Calculated properties

amorphous InGaZnO4 (a-InGaZnO4), O atom (bonded to 1 In, 1 Ga and 2 Zn; 3.16 Å from the defect) at interstitial H (charge +1; as a hydroxyl; nearest metals Ga at 2.4 Å, Ga at 2.5 Å, Zn at 2.7 Å, Ga at 3.0 Å and Ga at 3.1 Å) by DFT-r2SCAN (remark: not checked against measurements; a learned potential made the glass; without the cell's charged background, about 0.2 eV higher per unit of positive charge; with the core hole its sign may differ) -> O 1s BE shift (initial state only) vs. mean O BE of the defect-free film 0.06 eV, initial-state O 1s core-level binding energy shift relative to the same atom in the defect-free structure 0.10 eV